First-principles data

We ran DFT (r2SCAN) on ZnSbF5 (#9) and found that its unsigned quadrupole coupling constant (QCC) of Sb is 346 MHz and its Sb NQR frequency ν_NQR (highest line) is 103 MHz.